Calculated properties

Crystal	Symmetry	System	Functional	Remark	Result
Zn3Fe2Ce	P6/mmm	-	DFT (PBEsol)	doubtful	volume per atom 15.2 Å3/atom
NbW3	Cmcm	-	DFT (r2SCAN)	-	volume per atom 16.4 Å3/atom
Ga3ZnCu4	R-3m	keeping the Co4ZnGa3 lattice	hybrid DFT (HSE06)	-	density of states within about 0.2 eV of the Fermi energy 0.147 states/eV per atom
Al2Ga5Sb7	I-4m2	under uniaxial strain of -1.2% in the [001] direction	DFT (PBEsol)	-	directional harmonic mean hole mass ⟨1/m_h*⟩⁻¹ 0.059 m₀; strain energy E_s 0.767 meV atom⁻¹; uniaxial stress (tension positive) -0.661 GPa
Ir2Pd3RuSi3	Ima2	-	HSE12s+SOC	doubtful: it includes the strain energy of another functional's geometry	energy per atom referenced to the Amm2 atomic arrangement 2.826 meV atom⁻¹
ordered HgBeSe0.5Te1.5	P3m1	-	DFT (LDA)	doubtful: it includes the strain energy of another functional's geometry	heat of formation -0.19 eV/atom
Cd3In	Pm-3m	+2.4% biaxial strain in the (001) plane	DFT (r2SCAN)	without LO-TO splitting	maximum zone-center phonon frequency (no LO-TO splitting) 112 cm⁻¹
ordered Mg0.2Cd0.8S0.6Se0.4	C2/m	-	hybrid DFT (HSE06)	-	computed smallest valence-to-conduction band gap at the same k-point 0.976 eV
InAu2AgSb2	P-4m2	-	DFT (PBEsol)	-	heat of formation -0.05 eV/atom
ReKBr6	R-3	biaxially strained by -1% in the (0001) plane	DFT (PBEsol)	-	net spin moment 0.25 μ_B/atom
Co5MoTi6	Immm	-	SevenNet-0 (machine-learned potential)	-	volume per atom 13.6 Å3/atom
Ir2HgGa	Fm-3m	-	hybrid DFT (HSE06)	-	heat of formation 0.07 eV/atom